Calculated properties

According to DFT (PBEsol), CaLa2Te3 [P-3m1] (+1.8% shear strain between [0001] and [1-100]) has a softest optical mode frequency at q = 0 (negative if unstable) of 71.63 cm⁻¹. According to DFT (PBEsol), MnAl2 [P4/mmm] (on the lattice of MnGa2) has a softest optical mode frequency at q = 0 (negative if unstable) of 218.7 cm⁻¹. At the HSE06 hybrid DFT level, CsCl (cesium chloride) [P63/mmc] shows a softest optical mode frequency at q = 0 (negative if unstable) of 36.38 cm⁻¹. According to HISS, AuBaO2 [P63/mmc] (remark: doubtful: the run may have ended in a false, metastable or unconverged electronic or spin state) has a softest optical mode frequency at q = 0 (negative if unstable) of -560.1 cm⁻¹.